formula, system, method, remark, "core-level C 1s binding-energy shift (relative to C bonded to 2 H, N and C in gaseous Hf(NEt2)4, a mean over 8 such atoms) [eV]"
α-cristobalite SiO2(101) surface with 4.9 single silanol groups per nm², "C atom (in C8H21HfN2; bonded to 2 H, N and C; C-N 1.46 Å, C-C 1.53 Å; one of 3 alike) of the adsorbed product of the step O-Hf(NEt2)3* → O-HfH(NEt2)2* + EtN=CHMe (earlier: Hf(NEt2)4 binds at O-H and loses NEt2 as HNEt2), surface concentration Γ = 0.61 nm⁻²", HSE06 ΔSCF on r²SCAN+rVV10 geometries, not checked against measurements; the product may have lower forms, -0.12